[r²SCAN] Hf2Nb2CN2 [Imm2], Ta substituting for Nb (5-fold site), 10% Ta: D(E) averaged from about 0.4 eV below to about 0.4 eV above EF = 0.389 states/eV per atom
[N12] Ag6BiPSe8 [F-43m]: heat of formation = 0.0 eV per atom
[SevenNet-0 (machine-learned potential)] LaAlGe2 [P-3m1, trigonal]: shear modulus (VRH average) = 9.69 GPa, VRH-averaged elastic modulus E = 27.60 GPa, elastic constant C11 = 78.36 GPa, elastic constant C12 = 54.68 GPa, elastic constant C13 = 49.41 GPa, elastic constant C33 = 86.86 GPa
[GGA-PBEsol] Pd7Cu3 [C2/m, monoclinic], neutral O in an interstitial position (O_i), 30-atom cell, Pd-rich: formation energy = 1.0 eV
[LAK] Ga3Al5P4As4 [R3m], neutral Al-on-Ga antisite (next to 1 As and 3 P), 48-atom cell, from the pure elements (remark: doubtful: it includes the strain energy of another functional's geometry): formation energy = -0.3 eV
[HSE06] Ca2AgIn [Fm-3m, cubic], neutral Ag-on-In antisite defect (Ag_In), 32-atom cell: D(E) averaged from about 0.4 eV below to about 0.4 eV above EF = 0.497 states/eV per atom
[HSE06+D3(BJ)] CaPS3 [C2/m, monoclinic], two-dimensional (2D) nanosheet, 1 layer: calculated direct gap Eg,dir = 3.737 eV
[EAM (force field)] Fe7Ni3 [C2/m, monoclinic]: shear modulus (VRH average) = 37.17 GPa, VRH-averaged elastic modulus E = 101.9 GPa, Poisson's ratio (Hill) = 0.371, aggregate compressional wave velocity VP = 4.707 km s⁻¹, polycrystalline transverse sound velocity = 2.133 km s⁻¹, Debye temperature ΘD from the average sound velocity = 317.0 K; vs measured: Fe0.7Ni0.3 (alloy, fcc, Fm-3m): longitudinal speed of sound 4.65 km/s (polycrystal, 298 K, austenitic, 30% Ni, ultrasonic), transverse speed of sound 2.69 km/s (polycrystal, 298 K, austenitic, 30% Ni, ultrasonic)
[r²SCAN] Mo2SSe2Te, two-dimensional (2D) nanosheet: a = 3.342 angstrom, cell parameter along the b axis = 5.763 angstrom, geometric thickness (center to center of the outermost atoms) = 3.580 angstrom
[HSE06] TiRuO3 [P21/m, monoclinic]: heat of formation = -2.0 eV per atom
[MACE-MPA-0+D3(BJ) (machine-learned potential)] MgVI4 [P2/m, monoclinic], two-dimensional (2D) nanosheet, 1 layer: cleavage energy = 0.2 J/m^2
[HSEsol] TlNbOBr4 [C2, monoclinic], two-dimensional (2D) nanosheet, 1 layer: calculated band gap = 1.9 eV
[DSH] SrCa3Hf4O12 [Pm, monoclinic], S incorporated on the O sublattice (S_O) (site 4 of 8), 1 in 24: calculated width of the largest electronic gap close to EF = 6.510 eV, calculated HOMO-LUMO energy gap ΔEHL = 6.510 eV
[GGA-PBEsol] Nb2WMo [P4/mmm, tetragonal], neutral Nb-on-W antisite defect (Nb_W), 32-atom cell, from the pure elements: formation energy = 0.0 eV
[GGA-PBEsol] BaCuBSe3 [C2/m], (100) surface, 10.3 Å film: average nearest-neighbor distance = 2.230 angstrom, distance between the top and bottom atomic planes of the slab = 9.964 angstrom, min. internuclear distance = 1.900 angstrom
[HISS] BaGa3Al, (100)-oriented film, about 11 Å thick, with In for the outermost Al: calculated band gap = 0.0 eV
[PET-MAD-S 1.6 (machine-learned potential)] Hf4ZrBN4 [I4/m, tetragonal]: heat of formation = -1.7 eV per atom
[GGA-PBEsol] Li4Ga4S4TeSe3 [P1, triclinic]: average electron effective mass = 0.29 m0
[mTASK] Ba3Ag5, (110)-oriented film, about 9 Å thick: electron work function = 2.0 eV
[HSE06] V2WMo2 [R-3m, rhombohedral], (10-11) facet, 7.2 Å film: D(E) averaged from about 0.2 eV below to about 0.2 eV above EF = 0.676 states/eV per atom
[PET-OMat-S (machine-learned potential)] Ba5Sr4Ca4 [P-1], neutral Ba vacancy (site 1 of 3), 26-atom cell, from the pure elements: formation energy = 0.8 eV
[GGA-PBEsol] high-pressure clinoenstatite (magnesium metasilicate) [C2/c, monoclinic], Fe incorporated on the Si sublattice (Fe_Si), 12.5% Fe: calculated HOMO-LUMO energy gap ΔEHL = 0.637 eV
[GGA-PBEsol] Sn2Si5CGe6 [P1, triclinic]: a = 3.885 angstrom, cell parameter along the b axis = 8.777 angstrom, length of lattice vector c = 9.539 angstrom
[HSE06] CaPd2Sn, (100)-oriented film, about 8 Å thick (on the ordered crystal's own axes): electron work function = 3.4 eV